Calculated properties

formula & symmetry & functional & calculated smallest direct gap [eV] & expt. \\
\hline
NaNO2 & Imm2 & HSE06@PBE & 4.535 & optical gap 3.14 eV (single crystal, 298 K, approximate, optical absorption edge) \\